First-principles data

## a 5-atom Al cluster on a free monolayer of MoS2, with one top S in 16 missing, lowest form found, unreacted with the surface
PBEsol results
remark: the same calculation in r2SCAN+rVV10 missed its lab check
formation energy per atom with respect to bulk metal: 0.81 eV
average binding energy per atom of the supported cluster, free-atom reference (positive = bound): 3.00 eV

## the (50-52)[1-210] symmetric tilt grain boundary in hcp Ru
PBEsol results
remark: not checked against measurements
W$_{sep}$ (work of separation): 5.31 J m-2